We ran M08-HX on Na2AgAsS4 (space group Pmn21) and found that its calculated band gap is 5.0 eV.